| Crystal | Space group | Theory | Energy separation between the two highest valence bands [eV] |
|---|---|---|---|
| orthorhombic BaO2 | #62 | DFT (r2SCAN) | 0.00 |
| orthorhombic K2ZnH4 | #62 | DFT (r2SCAN) | 0.00 |